First-principles data

PBEsol predicts that orthorhombic Sn2Ba3O7 [Cmmm, orthorhombic] (+2% biaxial strain in the (001) plane, other dimensions held) has a calculated bandgap of 1.8 eV.
HSE12s+SOC gives cubic PdMo3 [Pm-3n, cubic] a calculated bandgap of 0.0 eV.
HSE06 gives orthorhombic PdCa2O4 [Cmmm, orthorhombic] a calculated bandgap of 2.9 eV.
DD-r2SCANH gives trigonal TiSn2S3Se3 [P3m1, trigonal] a calculated bandgap of 0.9 eV.
HSE06 gives rhombohedral ordered SnS1.75Se0.25 [R3m, rhombohedral] (at 3 GPa) a calculated bandgap of 1.7 eV.
HSE06 gives hexagonal GaFe3Sb2 [P6/mmm, hexagonal] a calculated bandgap of 0.0 eV.
HSE06 gives Cd4MgS4Se [R3m] (+2.4% biaxial strain in the (11-20) plane, other dimensions held) a calculated bandgap of 1.7 eV.
HISS+SOC predicts that rhombohedral Al5P2AsSb2 [R3m, rhombohedral] has a calculated bandgap of 0.9 eV.
r2SCAN+SOC predicts that GaTa2C MAX phase (-1.2% uniaxial strain along [1-100]) has a calculated bandgap of 0.0 eV.
In experiments on KNa2Sb (Fm-3m), the band gap is 1.0 eV (cubic, AlCu2Mn type, p-type). HSE06 predicts that KNa2Sb [Fm-3m] has a calculated bandgap of 1.4 eV.
AM05 predicts that rhombohedral GaCdSbSe [R3m, rhombohedral] (remark: doubtful: the gap is so narrow that the bands may be crossed or inverted) has a calculated bandgap of 0.1 eV.
HSE06 predicts that tetragonal CdAg2Se4 [I41/a, tetragonal] (at 8 GPa) has a calculated bandgap of 0.9 eV.